{"formula": "hexagonal Fe2 Mg1", "sg": "#194", "xc": "hybrid DFT (HSE06)", "DOS within ~0.4 eV of EF [states/eV per atom]": 0.479, "spin polarization near the Fermi level [%]": -40.86, "maximum atom-resolved spin moment [μ_B]": 2.989}
{"formula": "orthorhombic Rh2 Ta1 (010)", "sg": "#65", "case": "17.9 Å thick layer", "xc": "DFT (PBEsol)", "E_vac − EF [eV]": 4.84}